Simulation summary

MgCd2ZnS4 (Pmmm) was studied in PBE, where its length of lattice vector a equals 3.788 angstrom, its lattice parameter b equals 5.356 angstrom, its c lattice constant equals 7.569 angstrom, its theoretical density equals 4.788 g/cm3, its mean nearest-neighbour distance equals 2.660 angstrom and its shortest S–neighbor distance in the first coordination shell equals 2.641 angstrom. Be2ZnCd3Te6 (P1) was studied in PBEsol, where its length of lattice vector a equals 7.481 angstrom, its lattice parameter b equals 7.483 angstrom, its c lattice constant equals 7.520 angstrom, its theoretical density equals 5.745 g/cm3 and its mean nearest-neighbour distance equals 2.542 angstrom.